Computed values

| Crystal | System | Theory | Remark | Result |
|---|---|---|---|---|
| parallel bilayer of CdI$_2$-type CaBr$_2$ in AbC BcA stacking | sites lettered from the bottom, anions in capitals | rev-vdW-DF2 with spin-orbit coupling | not checked against measurements | valence band maximum relative to the vacuum above (at 0.12 of the way from Γ to K) -7.463 eV; share of the valence band maximum on layer 1 from the bottom 50 %; share of the valence band maximum on layer 2 from the bottom 50 %; conduction band minimum relative to the vacuum above (at M) -2.921 eV; share of the conduction band minimum on layer 1 from the bottom 50 %; share of the conduction band minimum on layer 2 from the bottom 50 % |
| monolayer ZrSe2 on a polar monolayer of CuBiP2Se6 | √3×√3 on 1×1 cells, rotated by 30°, the polar layer strained to fit, the polar layer's dipole towards ZrSe2, which lies on its side with the Cu | r²SCAN+rVV10 | not checked against measurements | valence band maximum relative to the vacuum above (at 0.50 of the way from Γ to M in the supercell's folded zone) -5.812 eV; share of the valence band maximum on layer 1 from the bottom 98 %; share of the valence band maximum on layer 2 from the bottom 2 %; conduction band minimum relative to the vacuum above (at M in the supercell's folded zone) -5.174 eV; share of the conduction band minimum on layer 1 from the bottom 1 %; share of the conduction band minimum on layer 2 from the bottom 99 % |
| heterobilayer of PtSSe over PtS$_2$, stacked AbC BaC, with atomic planes Se, Pt, S from the bottom up in the upper layer | sites lettered from the bottom, anions in capitals, strained to a common lattice | DFT-LDA | not checked against measurements | valence band maximum relative to the vacuum above -6.254 eV; conduction band minimum relative to the vacuum above -5.448 eV |
| 2-QL In$_2$S$_3$ film (α-In$_2$Se$_3$ prototype) with AcBbA–BcCaB stacking and a tetrahedral–tetrahedral interface | under a vertical pressure of 4 GPa, sites lettered from the bottom, anions in capitals | optB86b-vdW | not checked against measurements; a layer's own planes slip at some shifts, so it may keep its form only by symmetry | valence band maximum relative to the vacuum above -7.190 eV; conduction band minimum relative to the vacuum above -6.228 eV |
| monolayer CuInP$_2$Se$_6$ in the CuInP$_2$S$_6$ structure | at -1% biaxial strain, relaxed from a polar start, dipole pointing up | DFT (PBEsol) | not checked against measurements | valence band maximum relative to the vacuum above -5.278 eV; conduction band minimum relative to the vacuum above -4.251 eV |
| InS monolayer with the GaSe structure on polar monolayer In$_2$S$_3$ with the α-In$_2$Se$_3$ structure | 1×1 on 1×1 cells, the polar layer strained to fit, the polar layer's dipole towards GaSe-type InS, which lies on its fourfold side | r²SCAN+rVV10 | not checked against measurements | valence band maximum relative to the vacuum above (at 0.25 of the way from Γ to M) -5.760 eV; share of the valence band maximum on layer 1 from the bottom 100 %; share of the valence band maximum on layer 2 from the bottom 0.00 %; conduction band minimum relative to the vacuum above (at Γ) -4.475 eV; share of the conduction band minimum on layer 1 from the bottom 30 %; share of the conduction band minimum on layer 2 from the bottom 70 % |
| bilayer of WSiGeN4 (N-Si-N-W-N-Ge-N from the bottom) on WSiGeN4 (N-Ge-N-W-N-Si-N from the bottom) in AbBcBbA BcCaCcB stacking | sites lettered from the bottom, anions in capitals | optB86b-vdW | not checked against measurements | valence band maximum relative to the vacuum above -5.501 eV; conduction band minimum relative to the vacuum above -3.996 eV |
| bilayer of GaSe-type Ga2SSe (S-Ga-Ga-Se from the bottom) on SnS2 in AbC AbbA stacking | sites lettered from the bottom, anions in capitals, strained to a common lattice | DFT-LDA | not checked against measurements | valence band maximum relative to the vacuum above -5.944 eV; conduction band minimum relative to the vacuum above -5.126 eV |
| a 5-layer stack of MoSe2 in AbA BcB CaC BcB AbA stacking | sites lettered from the bottom, anions in capitals | rev-vdW-DF2 | not checked against measurements | valence band maximum relative to the vacuum above -5.147 eV; conduction band minimum relative to the vacuum above -4.245 eV |
| 2-QL Al$_2$Se$_3$ film (α-In$_2$Se$_3$ prototype) with AcBbA–BcCaB stacking and a tetrahedral–tetrahedral interface | sites lettered from the bottom, anions in capitals | rev-vdW-DF2 | not checked against measurements | valence band maximum relative to the vacuum above -6.629 eV; conduction band minimum relative to the vacuum above -5.102 eV |
| SnS-type single-layer PbSnSeTe (top sublayer Sn + Se, bottom sublayer Pb + Te) | relaxed from a polar start | DFT-LDA | not checked against measurements | valence band maximum relative to the vacuum above -4.631 eV; conduction band minimum relative to the vacuum above -3.799 eV |
| monolayer NbOCl$_2$ (NbOI$_2$ type) | at -2% biaxial strain, relaxed from a polar start | DFT-LDA | not checked against measurements; it has no polar well | valence band maximum relative to the vacuum above -6.081 eV; conduction band minimum relative to the vacuum above -5.508 eV |
| bilayer of H-MoSTe (S-Mo-Te from the bottom) on H-MoSTe (Te-Mo-S from the bottom) in AbA BaB stacking | sites lettered from the bottom, anions in capitals | r²SCAN+rVV10 | not checked against measurements | valence band maximum relative to the vacuum above (at Γ) -3.897 eV; share of the valence band maximum on layer 1 from the bottom 50 %; share of the valence band maximum on layer 2 from the bottom 50 %; conduction band minimum relative to the vacuum above (at K) -3.437 eV; share of the conduction band minimum on layer 1 from the bottom 50 %; share of the conduction band minimum on layer 2 from the bottom 50 % |
| an antiparallel bilayer of CdI2-type PbCl2 in AbC AcB stacking | sites lettered from the bottom, anions in capitals | HSE06 on r²SCAN+rVV10 geometries | not checked against measurements | valence band maximum relative to the vacuum above (at K) -7.988 eV; share of the valence band maximum on layer 1 from the bottom 2 %; share of the valence band maximum on layer 2 from the bottom 98 %; conduction band minimum relative to the vacuum above (at Γ) -4.049 eV; share of the conduction band minimum on layer 1 from the bottom 88 %; share of the conduction band minimum on layer 2 from the bottom 12 % |
| parallel bilayer of CdI$_2$-type ZnBr$_2$ on PtSe$_2$ in AbC AbC stacking | sites lettered from the bottom, anions in capitals, strained to a common lattice | optB86b-vdW | not checked against measurements | valence band maximum relative to the vacuum above -5.624 eV; conduction band minimum relative to the vacuum above -4.260 eV |
| GaSe multilayer of 4 layers with stacking sequence AbbA, CaaC, AbbA, BaaB | sites lettered from the bottom, anions in capitals | rev-vdW-DF2 | not checked against measurements | valence band maximum relative to the vacuum above -5.437 eV; conduction band minimum relative to the vacuum above -4.409 eV |
| SnS-type single-layer SnSiSSe (top sublayer Si + S, bottom sublayer Sn + Se) | relaxed from a polar start | PBEsol with spin-orbit coupling | not checked against measurements; another form is lower than the polar one | valence band maximum relative to the vacuum above (at Γ) -5.392 eV; conduction band minimum relative to the vacuum above (at Y) -4.820 eV |
| a bilayer of BiTeCl (Te-Bi-Cl from the bottom) on BiTeCl (Cl-Bi-Te from the bottom) in AcB AcB stacking | sites lettered from the bottom, anions in capitals | DFT-LDA | not checked against measurements | valence band maximum relative to the vacuum above -6.290 eV; conduction band minimum relative to the vacuum above -5.207 eV |
| parallel (P) GaSe-type InS on SnSe$_2$, stacked AbC AbbA from bottom to top | sites lettered from the bottom, anions in capitals, strained to a common lattice | rev-vdW-DF2 with spin-orbit coupling | not checked against measurements | valence band maximum relative to the vacuum above (at Γ) -6.146 eV; share of the valence band maximum on layer 1 from the bottom 100 %; share of the valence band maximum on layer 2 from the bottom 0.00 %; conduction band minimum relative to the vacuum above (at M) -5.458 eV; share of the conduction band minimum on layer 1 from the bottom 95 %; share of the conduction band minimum on layer 2 from the bottom 5 % |
| bilayer of GaSe-type GaInSe2 (Se-Ga-In-Se from the bottom) on ZrSe2 in AbC BaaB stacking | sites lettered from the bottom, anions in capitals, strained to a common lattice | rev-vdW-DF2 | not checked against measurements | valence band maximum relative to the vacuum above -6.094 eV; conduction band minimum relative to the vacuum above -5.598 eV |
| AbbA BccB In$_2$SeTe homobilayer of GaSe-type layers, sequence Te-In-In-Se / Se-In-In-Te from the bottom up | sites lettered from the bottom, anions in capitals | DFT-LDA | not checked against measurements | valence band maximum relative to the vacuum above -5.348 eV; conduction band minimum relative to the vacuum above -4.486 eV |
| bilayer of GaSe-type Ga2SSe (S-Ga-Ga-Se from the bottom) on H-MoTe2 in AbA CbbC stacking | sites lettered from the bottom, anions in capitals, strained to a common lattice | optB86b-vdW | not checked against measurements | valence band maximum relative to the vacuum above -4.885 eV; conduction band minimum relative to the vacuum above -3.914 eV |